ScAlAs₂S₈ [P4̄]
functional: HSE06
remark: doubtful: the cell and its end members may not have kept one structure
alloy formation enthalpy from the I4̄ parent compounds ScAsS₄ and AlAsS₄: 7.824 meV/atom